| crystal | symmetry | case | theory | surface energy σ [J/m²] |
|---|---|---|---|---|
| NaNiF5 (011) | P212121, #19 | without spin polarization | DFT (r2SCAN) | 0.34 |
| Re3H (0001) | P-31m, #162 | - | DFT (r2SCAN) | 2.18 |
| Ta16CuGa7C4 (10-11) | R3m, #160 | - | DFT (r2SCAN) | 2.32 |
| Bi2O3 (bismuth trioxide) | Pbca, #61 | (110) slab | r2SCAN+rVV10 | 0.49 |
| Ba2PbSbO6 (10-1) | C2/m, #12 | - | DFT (r2SCAN) | 0.54 |
| YbGa2N2 (10-10) | P63/mmc, #194 | - | DFT (r2SCAN) | 0.96 |
| Y7ZrW4N16 (100) | Pm, #6 | - | DFT (r2SCAN) | 1.24 |
| Bi2ZrTiO7 (101) | P41, #76 | - | DFT (r2SCAN) | 0.96 |
| CuInGe2N4 (213) | I-4, #82 | - | r2SCAN+rVV10 | 2.11 |
| ordered CdSb0.25P0.75 (001) | P21, #4 | - | r2SCAN+rVV10 | 0.62 |
| Dy2MgTiO6 (11-1) | Pm, #6 | - | DFT (r2SCAN) | 1.04 |
| KGa5Te8 (001) | P2, #3 | - | DFT (r2SCAN) | 0.14 |